Q: What does r2SCAN give for C₂SiTaTi₂ (P6₃/mmc)?
A: The computed band gap is 0.00 eV.